{"compound": "amorphous Ta2O5 with 4.7 OH per nm²", "system": "reaction O-H* + Ru(EtCp)(dmpd) → O-Ru(EtCp)* + Hdmpd (Ru(EtCp)(dmpd) = (2,4-dimethylpentadienyl)(ethylcyclopentadienyl)ruthenium), 1.27 nm² cell, gas at 10 Pa", "method": "transition-state theory on r²SCAN+rVV10", "remark": "this method missed its lab check on sticking probabilities; a lower path may exist; one patch of a glass that a learned potential made; the product can fall back, so it assumes a further step that takes 1 s; the saddle may be that of another motion; the slab has a lower form; with estimated vibrations", "log10 of net reaction events per site per second at 150 °C, disregarding competing reactions": -5.5, "log10 of net reaction events per site per second at 250 °C, disregarding competing reactions": -4.6, "log10 of net reaction events per site per second at 350 °C, disregarding competing reactions": -3.1, "log10 of net reaction events per site per second at 450 °C, disregarding competing reactions": -2.0}